Relaxed structures from a DFT study of CH3OH adsorbed on Ir(211) precovered with 1.6 (MeCp) per nm²

They can include metastable forms and reference structures, such as a clean host or a free molecule. Learned potentials proposed many of the starting structures, and made any amorphous part.

A slab (C19H25Ir120O), relaxed in rev-vdW-DF2 with the first 60 atoms held:
165
Lattice="13.643 0 0 -2.7286 13.3674 0 0 0 25" pbc="T T F"
Ir 6.822 0 6
Ir -0.273 1.337 6
Ir 6.276 2.674 6
Ir -0.819 4.01 6
Ir 5.73 5.347 6
Ir -1.364 6.684 6
Ir 5.184 8.02 6
Ir -1.91 9.357 6
Ir 4.639 10.694 6
Ir -2.456 12.031 6
Ir 2.183 0.446 6.788
Ir 8.732 1.782 6.788
Ir 1.637 3.119 6.788
Ir 8.186 4.456 6.788
Ir 1.091 5.792 6.788
Ir 7.64 7.129 6.788
Ir 0.546 8.466 6.788
Ir 7.094 9.803 6.788
Ir 0 11.139 6.788
Ir 6.549 12.476 6.788
Ir 11.187 0.891 7.575
Ir 4.093 2.228 7.575
Ir 10.642 3.565 7.575
Ir 3.547 4.901 7.575
Ir 10.096 6.238 7.575
Ir 3.002 7.575 7.575
Ir 9.55 8.912 7.575
Ir 2.456 10.248 7.575
Ir 9.004 11.585 7.575
Ir 1.91 12.922 7.575
Ir 0 0 8.363
Ir 6.549 1.337 8.363
Ir -0.546 2.674 8.363
Ir 6.003 4.01 8.363
Ir -1.091 5.347 8.363
Ir 5.457 6.684 8.363
Ir -1.637 8.02 8.363
Ir 4.912 9.357 8.363
Ir -2.183 10.694 8.363
Ir 4.366 12.031 8.363
Ir 9.004 0.446 9.151
Ir 1.91 1.782 9.151
Ir 8.459 3.119 9.151
Ir 1.364 4.456 9.151
Ir 7.913 5.792 9.151
Ir 0.819 7.129 9.151
Ir 7.367 8.466 9.151
Ir 0.273 9.803 9.151
Ir 6.822 11.139 9.151
Ir -0.273 12.476 9.151
Ir 4.366 0.891 9.938
Ir 10.914 2.228 9.938
Ir 3.82 3.565 9.938
Ir 10.369 4.901 9.938
Ir 3.274 6.238 9.938
Ir 9.823 7.575 9.938
Ir 2.729 8.912 9.938
Ir 9.277 10.248 9.938
Ir 2.183 11.585 9.938
Ir 8.732 12.922 9.938
Ir 6.796 0.003 10.72
Ir 13.345 1.337 10.725
Ir 6.258 2.67 10.725
Ir 12.803 4.008 10.728
Ir 5.707 5.339 10.73
Ir 12.254 6.669 10.724
Ir 5.159 8.012 10.718
Ir 11.704 9.35 10.719
Ir 4.611 10.689 10.716
Ir 11.158 12.031 10.711
Ir 2.148 0.45 11.454
Ir 8.703 1.789 11.478
Ir 1.614 3.126 11.477
Ir 8.173 4.445 11.479
Ir 1.075 5.778 11.476
Ir 7.627 7.115 11.454
Ir 0.513 8.452 11.46
Ir 7.066 9.792 11.452
Ir -0.034 11.132 11.454
Ir 6.517 12.476 11.453
Ir 1.913 12.932 12.242
Ir 11.194 0.905 12.274
Ir 4.1 2.259 12.285
Ir 10.644 3.57 12.287
Ir 3.549 4.907 12.286
Ir 10.103 6.237 12.331
Ir 3.007 7.57 12.306
Ir 9.553 8.906 12.296
Ir 2.46 10.229 12.268
Ir 9.007 11.567 12.274
Ir 6.537 1.341 13.142
Ir -0.544 2.677 13.125
Ir 6.01 4.018 13.134
Ir -1.08 5.35 13.137
Ir 5.463 6.682 13.139
Ir 12.001 8.014 13.102
Ir 4.913 9.356 13.121
Ir 11.456 10.7 13.095
Ir 4.352 12.019 13.143
Ir 10.902 13.364 13.144
Ir 8.967 0.4 13.756
Ir 1.887 1.737 13.763
Ir 7.881 5.814 13.769
Ir 0.783 7.158 13.763
Ir 7.312 8.463 13.753
Ir 0.239 9.81 13.788
Ir 6.79 11.134 13.772
Ir -0.306 12.47 13.776
Ir 8.401 3.098 13.911
Ir 1.308 4.443 13.91
Ir 4.274 0.829 14.494
Ir 10.833 2.155 14.547
Ir 2.669 8.941 14.521
Ir 2.067 11.592 14.487
Ir 8.629 12.889 14.486
Ir 3.739 3.506 14.566
Ir 10.293 4.884 14.568
Ir 3.192 6.245 14.552
Ir 9.755 7.585 14.598
Ir 9.207 10.271 14.59
H -0.727 9.587 15.794
C 8.62 3.105 16.092
C 1.501 4.5 16.084
C 9.696 2.101 16.373
C 2.596 3.516 16.39
C 9.271 4.424 16.392
C 2.123 5.836 16.37
H 7.62 2.909 16.496
H 0.499 4.308 16.488
H 4.891 10.276 16.479
C 10.678 4.217 16.642
C 3.527 5.662 16.643
C 8.978 8.094 16.562
C 8.689 9.559 16.563
H 9.461 1.089 16.708
C 10.949 2.761 16.659
C 3.829 4.213 16.672
H 1.535 6.687 16.717
C 10.417 7.944 16.659
H 5.004 8.505 16.676
O 3.079 9.225 16.721
C 11.01 9.258 16.699
C 9.963 10.244 16.66
H 2.376 2.512 16.757
H 8.696 5.264 16.783
C -1.2 9.54 16.825
H 2.637 10.103 16.786
H 8.255 7.371 16.941
H 7.748 9.966 16.933
H 13.063 2.503 17.036
H 10.946 7.062 17.019
C 4.492 9.409 17.026
H 10.114 11.273 16.988
H 5.924 4.177 17.144
H 11.332 4.916 17.169
H 4.152 6.381 17.177
H 5.111 2.6 17.32
H -1 10.52 17.28
H 12.077 1.066 17.355
C 12.092 2.163 17.427
H -0.66 8.741 17.354
C 4.991 3.684 17.459
H 4.604 9.532 18.113
H 12.033 2.449 18.493
H 4.849 3.889 18.536

A slab (C19H25Ir120O), relaxed in rev-vdW-DF2 with the first 60 atoms held:
165
Lattice="13.643 0 0 -2.7286 13.3674 0 0 0 25" pbc="T T F"
Ir 6.822 0 6
Ir -0.273 1.337 6
Ir 6.276 2.674 6
Ir -0.819 4.01 6
Ir 5.73 5.347 6
Ir -1.364 6.684 6
Ir 5.184 8.02 6
Ir -1.91 9.357 6
Ir 4.639 10.694 6
Ir -2.456 12.031 6
Ir 2.183 0.446 6.788
Ir 8.732 1.782 6.788
Ir 1.637 3.119 6.788
Ir 8.186 4.456 6.788
Ir 1.091 5.792 6.788
Ir 7.64 7.129 6.788
Ir 0.546 8.466 6.788
Ir 7.094 9.803 6.788
Ir 0 11.139 6.788
Ir 6.549 12.476 6.788
Ir 11.187 0.891 7.575
Ir 4.093 2.228 7.575
Ir 10.642 3.565 7.575
Ir 3.547 4.901 7.575
Ir 10.096 6.238 7.575
Ir 3.002 7.575 7.575
Ir 9.55 8.912 7.575
Ir 2.456 10.248 7.575
Ir 9.004 11.585 7.575
Ir 1.91 12.922 7.575
Ir 0 0 8.363
Ir 6.549 1.337 8.363
Ir -0.546 2.674 8.363
Ir 6.003 4.01 8.363
Ir -1.091 5.347 8.363
Ir 5.457 6.684 8.363
Ir -1.637 8.02 8.363
Ir 4.912 9.357 8.363
Ir -2.183 10.694 8.363
Ir 4.366 12.031 8.363
Ir 9.004 0.446 9.151
Ir 1.91 1.782 9.151
Ir 8.459 3.119 9.151
Ir 1.364 4.456 9.151
Ir 7.913 5.792 9.151
Ir 0.819 7.129 9.151
Ir 7.367 8.466 9.151
Ir 0.273 9.803 9.151
Ir 6.822 11.139 9.151
Ir -0.273 12.476 9.151
Ir 4.366 0.891 9.938
Ir 10.914 2.228 9.938
Ir 3.82 3.565 9.938
Ir 10.369 4.901 9.938
Ir 3.274 6.238 9.938
Ir 9.823 7.575 9.938
Ir 2.729 8.912 9.938
Ir 9.277 10.248 9.938
Ir 2.183 11.585 9.938
Ir 8.732 12.922 9.938
Ir 13.343 1.337 10.731
Ir 6.255 2.664 10.725
Ir 12.803 4.002 10.723
Ir 5.704 5.343 10.725
Ir 12.254 6.671 10.724
Ir 5.159 8.015 10.719
Ir 11.701 9.359 10.716
Ir 4.612 10.692 10.722
Ir 11.16 12.025 10.719
Ir 4.071 13.366 10.721
Ir 2.156 0.447 11.449
Ir 7.621 7.121 11.448
Ir 8.709 1.771 11.481
Ir 1.611 3.125 11.478
Ir 8.171 4.443 11.453
Ir 1.067 5.773 11.478
Ir 0.514 8.451 11.456
Ir 7.064 9.801 11.452
Ir -0.035 11.132 11.454
Ir 6.519 12.483 11.481
Ir 11.185 0.901 12.284
Ir 4.099 2.247 12.279
Ir 10.648 3.566 12.326
Ir 3.546 4.901 12.28
Ir 10.102 6.236 12.279
Ir 3.014 7.553 12.269
Ir 9.553 8.88 12.294
Ir 2.458 10.251 12.274
Ir 9.008 11.602 12.277
Ir 1.915 12.916 12.281
Ir 6.54 1.338 13.142
Ir -0.543 2.673 13.138
Ir 6.005 4.02 13.134
Ir -1.088 5.34 13.11
Ir 5.459 6.688 13.135
Ir -1.634 8.032 13.092
Ir 4.893 9.349 13.137
Ir 4.361 12.032 13.129
Ir -2.728 13.363 13.131
Ir 11.452 10.697 13.151
Ir 7.86 5.793 13.749
Ir 1.885 1.741 13.761
Ir 8.414 3.141 13.766
Ir 0.785 7.157 13.761
Ir 7.333 8.464 13.769
Ir 0.244 9.801 13.78
Ir 6.785 11.095 13.757
Ir -0.309 12.468 13.775
Ir 8.944 0.423 13.903
Ir 1.314 4.443 13.918
Ir 4.267 0.85 14.495
Ir 2.617 8.911 14.493
Ir 9.165 10.23 14.489
Ir 2.11 11.581 14.527
Ir 10.818 2.221 14.561
Ir 3.748 3.508 14.551
Ir 10.304 4.932 14.57
Ir 3.187 6.265 14.559
Ir 9.767 7.613 14.637
Ir 8.65 12.864 14.55
C 9.146 0.429 16.086
C 1.542 4.473 16.101
H -1.363 7.683 16.175
C 11.324 7.17 16.272
C 9.739 1.774 16.371
C 2.645 3.495 16.39
C 11.19 5.695 16.358
C 2.162 5.809 16.391
C 7.536 12.839 16.385
H 8.148 0.204 16.484
H 0.549 4.259 16.517
C 11.148 1.638 16.646
C 9.783 5.433 16.603
C 3.573 5.643 16.636
H 7.008 6.263 16.574
C 11.485 0.196 16.661
H 9.116 2.6 16.711
C 3.883 4.195 16.653
H 12.017 5.066 16.693
C 9.1 6.759 16.685
C 10.11 7.784 16.739
H 7.341 11.829 16.749
H 2.434 2.488 16.756
H 1.571 6.647 16.761
H 2.199 10.395 16.765
O 2.013 11.363 16.765
H -0.061 11.01 16.907
H 13.61 0.134 17.009
H 6.009 4.047 16.983
H 7.335 7.944 17.044
H 4.208 6.371 17.144
H 9.993 8.792 17.137
H 11.757 2.371 17.18
H 9.397 4.588 17.178
C 7.688 6.909 17.152
H 5.112 2.55 17.311
H 10.049 11.956 17.292
H 0.514 12.669 17.252
C 5.069 3.645 17.393
C 0.728 11.603 17.394
C 9.957 13.046 17.4
H 7.615 6.616 18.216
H 5.017 3.921 18.462
H 0.805 11.364 18.465
H 9.881 13.293 18.475

A slab (C19H25Ir120O), relaxed in rev-vdW-DF2 with the first 60 atoms held:
165
Lattice="13.643 0 0 -2.7286 13.3674 0 0 0 25" pbc="T T F"
Ir 6.822 0 6
Ir -0.273 1.337 6
Ir 6.276 2.674 6
Ir -0.819 4.01 6
Ir 5.73 5.347 6
Ir -1.364 6.684 6
Ir 5.184 8.02 6
Ir -1.91 9.357 6
Ir 4.639 10.694 6
Ir -2.456 12.031 6
Ir 2.183 0.446 6.788
Ir 8.732 1.782 6.788
Ir 1.637 3.119 6.788
Ir 8.186 4.456 6.788
Ir 1.091 5.792 6.788
Ir 7.64 7.129 6.788
Ir 0.546 8.466 6.788
Ir 7.094 9.803 6.788
Ir 0 11.139 6.788
Ir 6.549 12.476 6.788
Ir 11.187 0.891 7.575
Ir 4.093 2.228 7.575
Ir 10.642 3.565 7.575
Ir 3.547 4.901 7.575
Ir 10.096 6.238 7.575
Ir 3.002 7.575 7.575
Ir 9.55 8.912 7.575
Ir 2.456 10.248 7.575
Ir 9.004 11.585 7.575
Ir 1.91 12.922 7.575
Ir 0 0 8.363
Ir 6.549 1.337 8.363
Ir -0.546 2.674 8.363
Ir 6.003 4.01 8.363
Ir -1.091 5.347 8.363
Ir 5.457 6.684 8.363
Ir -1.637 8.02 8.363
Ir 4.912 9.357 8.363
Ir -2.183 10.694 8.363
Ir 4.366 12.031 8.363
Ir 9.004 0.446 9.151
Ir 1.91 1.782 9.151
Ir 8.459 3.119 9.151
Ir 1.364 4.456 9.151
Ir 7.913 5.792 9.151
Ir 0.819 7.129 9.151
Ir 7.367 8.466 9.151
Ir 0.273 9.803 9.151
Ir 6.822 11.139 9.151
Ir -0.273 12.476 9.151
Ir 4.366 0.891 9.938
Ir 10.914 2.228 9.938
Ir 3.82 3.565 9.938
Ir 10.369 4.901 9.938
Ir 3.274 6.238 9.938
Ir 9.823 7.575 9.938
Ir 2.729 8.912 9.938
Ir 9.277 10.248 9.938
Ir 2.183 11.585 9.938
Ir 8.732 12.922 9.938
Ir 6.796 0 10.725
Ir 13.353 1.333 10.725
Ir 6.254 2.671 10.728
Ir 12.803 4.002 10.73
Ir 5.705 5.331 10.725
Ir 12.254 6.674 10.713
Ir 5.155 8.014 10.72
Ir 11.705 9.356 10.708
Ir 4.609 10.694 10.711
Ir 11.161 12.036 10.718
Ir 2.155 0.453 11.479
Ir 8.708 1.788 11.476
Ir 1.625 3.109 11.48
Ir 8.169 4.44 11.478
Ir 1.078 5.778 11.455
Ir 7.607 7.114 11.457
Ir 0.514 8.453 11.456
Ir 7.059 9.794 11.454
Ir -0.032 11.139 11.455
Ir 6.514 12.481 11.454
Ir 9.005 11.593 12.25
Ir 11.195 0.921 12.285
Ir 4.095 2.233 12.287
Ir 10.645 3.562 12.283
Ir 3.556 4.902 12.332
Ir 10.106 6.222 12.29
Ir 3.002 7.57 12.297
Ir 9.556 8.894 12.261
Ir 2.456 10.23 12.273
Ir 1.916 12.936 12.273
Ir 13.632 0.006 13.143
Ir 6.55 1.342 13.127
Ir -0.538 2.682 13.133
Ir 6.016 4.015 13.133
Ir -1.09 5.344 13.142
Ir 5.455 6.68 13.102
Ir 12.002 8.022 13.089
Ir 4.907 9.363 13.093
Ir 11.449 10.685 13.133
Ir 4.356 12.024 13.146
Ir 8.98 0.401 13.763
Ir 1.332 4.48 13.77
Ir 7.888 5.835 13.767
Ir 0.76 7.127 13.762
Ir 7.352 8.466 13.788
Ir 0.244 9.798 13.775
Ir 6.787 11.132 13.775
Ir -0.31 12.431 13.757
Ir 1.853 1.762 13.911
Ir 8.398 3.1 13.912
Ir 4.286 0.819 14.547
Ir 10.28 4.902 14.542
Ir 9.167 10.257 14.489
Ir 2.081 11.553 14.486
Ir 8.639 12.859 14.494
Ir 10.834 2.169 14.566
Ir 3.745 3.548 14.568
Ir 3.208 6.25 14.598
Ir 9.751 7.624 14.55
Ir 2.659 8.935 14.591
H 12.008 7.434 15.723
H 6.378 8.257 15.795
C 2.071 1.769 16.091
C 8.599 3.157 16.086
H -1.837 9.684 16.242
O 11.215 7.661 16.278
C 3.148 0.765 16.372
C 9.701 2.181 16.394
C 2.722 3.088 16.392
C 9.216 4.497 16.365
H 1.072 1.572 16.495
H 7.6 2.96 16.493
C 4.128 2.882 16.642
C 10.621 4.334 16.634
C 2.439 6.759 16.564
C 2.148 8.224 16.566
C 4.4 1.426 16.66
C 10.93 2.888 16.67
H 8.62 5.344 16.706
C 3.879 6.613 16.656
C 4.469 7.928 16.696
C 3.421 8.912 16.659
H 0.185 13.121 16.709
H 9.489 1.177 16.768
H 2.146 3.928 16.781
C 5.902 8.213 16.824
H 1.718 6.036 16.948
H 1.208 8.63 16.939
H 4.41 5.732 17.016
C 11.476 8.915 16.959
H 3.57 9.94 16.988
H 6.512 1.18 17.051
H 13.027 2.865 17.131
H 11.244 5.071 17.145
H 4.782 3.581 17.17
H 12.225 1.284 17.315
H 6.101 9.194 17.277
H 2.806 13.099 17.348
C 5.542 0.828 17.43
H 6.442 7.417 17.356
H 10.533 9.22 17.425
C 12.1 2.367 17.451
H -1.399 8.744 17.73
H 5.472 1.104 18.498
H 11.961 2.573 18.529

A slab (C19H25Ir120O), relaxed in rev-vdW-DF2 with the first 60 atoms held:
165
Lattice="13.643 0 0 -2.7286 13.3674 0 0 0 25" pbc="T T F"
Ir 6.822 0 6
Ir -0.273 1.337 6
Ir 6.276 2.674 6
Ir -0.819 4.01 6
Ir 5.73 5.347 6
Ir -1.364 6.684 6
Ir 5.184 8.02 6
Ir -1.91 9.357 6
Ir 4.639 10.694 6
Ir -2.456 12.031 6
Ir 2.183 0.446 6.788
Ir 8.732 1.782 6.788
Ir 1.637 3.119 6.788
Ir 8.186 4.456 6.788
Ir 1.091 5.792 6.788
Ir 7.64 7.129 6.788
Ir 0.546 8.466 6.788
Ir 7.094 9.803 6.788
Ir 0 11.139 6.788
Ir 6.549 12.476 6.788
Ir 11.187 0.891 7.575
Ir 4.093 2.228 7.575
Ir 10.642 3.565 7.575
Ir 3.547 4.901 7.575
Ir 10.096 6.238 7.575
Ir 3.002 7.575 7.575
Ir 9.55 8.912 7.575
Ir 2.456 10.248 7.575
Ir 9.004 11.585 7.575
Ir 1.91 12.922 7.575
Ir 0 0 8.363
Ir 6.549 1.337 8.363
Ir -0.546 2.674 8.363
Ir 6.003 4.01 8.363
Ir -1.091 5.347 8.363
Ir 5.457 6.684 8.363
Ir -1.637 8.02 8.363
Ir 4.912 9.357 8.363
Ir -2.183 10.694 8.363
Ir 4.366 12.031 8.363
Ir 9.004 0.446 9.151
Ir 1.91 1.782 9.151
Ir 8.459 3.119 9.151
Ir 1.364 4.456 9.151
Ir 7.913 5.792 9.151
Ir 0.819 7.129 9.151
Ir 7.367 8.466 9.151
Ir 0.273 9.803 9.151
Ir 6.822 11.139 9.151
Ir -0.273 12.476 9.151
Ir 4.366 0.891 9.938
Ir 10.914 2.228 9.938
Ir 3.82 3.565 9.938
Ir 10.369 4.901 9.938
Ir 3.274 6.238 9.938
Ir 9.823 7.575 9.938
Ir 2.729 8.912 9.938
Ir 9.277 10.248 9.938
Ir 2.183 11.585 9.938
Ir 8.732 12.922 9.938
Ir 13.347 1.33 10.72
Ir 6.249 2.674 10.724
Ir 12.8 4.008 10.721
Ir 5.704 5.332 10.72
Ir 12.254 6.674 10.715
Ir 5.154 8.015 10.721
Ir 11.706 9.358 10.711
Ir 4.607 10.687 10.71
Ir 11.162 12.031 10.716
Ir 4.065 13.365 10.724
Ir 2.157 0.442 11.454
Ir 8.699 1.79 11.486
Ir 1.618 3.116 11.452
Ir 8.16 4.44 11.483
Ir 1.071 5.789 11.454
Ir 7.609 7.115 11.457
Ir 0.516 8.462 11.462
Ir 7.06 9.793 11.455
Ir -0.022 11.133 11.458
Ir 6.518 12.479 11.453
Ir 9.005 11.593 12.249
Ir 11.193 0.92 12.277
Ir 4.098 2.198 12.305
Ir 10.646 3.563 12.277
Ir 3.545 4.917 12.29
Ir 10.107 6.226 12.29
Ir 2.998 7.583 12.302
Ir 9.561 8.895 12.263
Ir 2.454 10.246 12.328
Ir 1.913 12.917 12.279
Ir 6.548 1.341 13.097
Ir -0.544 2.686 13.123
Ir 6.004 4.016 13.147
Ir -1.087 5.341 13.143
Ir 5.452 6.68 13.1
Ir -1.637 8.023 13.09
Ir 4.911 9.361 13.1
Ir -2.183 10.695 13.145
Ir 4.369 12.02 13.107
Ir 13.634 0.012 13.151
Ir 8.989 0.4 13.762
Ir 1.88 1.786 13.777
Ir 1.342 4.449 13.778
Ir 7.886 5.832 13.769
Ir 0.763 7.118 13.764
Ir 7.355 8.466 13.79
Ir 0.246 9.801 13.785
Ir 6.79 11.132 13.777
Ir -0.331 12.473 13.75
Ir 8.402 3.104 13.921
Ir 3.707 3.554 14.502
Ir 10.287 4.903 14.537
Ir 9.17 10.257 14.49
Ir 8.646 12.86 14.491
Ir 4.298 0.918 14.639
Ir 10.838 2.17 14.553
Ir 3.212 6.198 14.598
Ir 9.753 7.624 14.55
Ir 2.657 8.891 14.603
Ir 2.125 11.604 14.562
H 12.009 7.436 15.72
H 6.357 8.228 15.814
C 8.64 3.161 16.106
H 6.754 1.048 16.198
H -1.798 9.679 16.232
C 5.817 0.502 16.27
O 11.223 7.667 16.281
C 3.024 12.389 16.336
C 9.744 2.181 16.398
C 9.267 4.498 16.377
H 7.649 2.977 16.54
C 10.984 2.883 16.648
C 10.678 4.33 16.62
C 2.429 6.665 16.563
C 2.129 8.129 16.563
H 3.901 11.809 16.63
C 1.636 12.054 16.605
H -1.17 12.727 16.592
H 8.68 5.346 16.734
C 3.868 6.526 16.668
C 4.453 7.841 16.705
C 3.398 8.822 16.666
C 0.893 13.343 16.706
C 4.576 1.05 16.754
H 9.538 1.178 16.778
C 5.884 8.136 16.839
H 1.714 5.924 16.921
H 1.185 8.525 16.939
H 1.791 1.069 17.021
H -0.534 2.781 16.975
H 4.401 5.639 17.011
C 11.494 8.924 16.953
H 3.538 9.833 17.046
H 11.313 5.065 17.119
C 2.199 0.057 17.156
H 4.409 2.044 17.168
H 1.293 11.178 17.163
H 12.25 1.255 17.287
H 6.433 7.327 17.342
H 6.073 9.101 17.331
C 12.181 2.348 17.38
H 10.549 9.251 17.402
H -1.396 8.748 17.737
H -0.594 13.156 18.226
H 12.121 2.61 18.453
